Simulation summary

GGA-PBEsol run on YZr₆NbN₈ (space group Fm3̄m, No. 225) finished: density ρ = 7.38 g/cm³, energy relative to competing phases = 24 meV per atom, density of states at the Fermi level = 0.33 per eV per atom
HSE run on SrGa₂H₆ (space group Pa3̄, No. 205) finished: formation energy from the elements = -0.18 eV atom⁻¹